DFT results

PBEsol predicts that a (10$\bar{1}$0) slab of ScHfSi (P6$_3$/mmc) (8.1 Å thick film) has a surface energy of 1.7 J/m².
PBEsol gives a (100) slab of ordered Hf$_{0.5}$Ti$_{0.5}$O$_2$ (I$\bar{4}$m2) (5.8 Å thick film) a surface energy of 0.9 J/m².
RPBE predicts that a (110) slab of c-boron nitride (6.4 Å thick film) (remark: doubtful: it includes the strain energy of another functional's geometry) has a surface energy of 2.5 J/m².
PBEsol gives a (11$\bar{2}$0) slab of lithium gallium selenide (LiGaSe$_2$) (R3m) (16.2 Å thick film) (remark: doubtful: it includes the strain energy of another functional's geometry) a surface energy of 0.2 J/m².
PBE gives a (11$\bar{2}$0) slab of ScNbCo$_2$Sb$_2$ (R3m) (4.2 Å thick film) (remark: doubtful: it includes the strain energy of another functional's geometry) a surface energy of 1.5 J/m².
PBEsol predicts that a (110) slab of NiAg$_3$ (P4/mmm) (6.0 Å thick film) has a surface energy of 1.3 J/m².
PBE predicts that the (11-20) surface of MoPH (P-6m2) (7.6 Å film) has a surface energy of 1.6 J/m².
PBEsol predicts that a (001) slab of monoclinic tricobalt tetraselenide (5.3 Å thick film) has a surface energy of 1.0 J/m².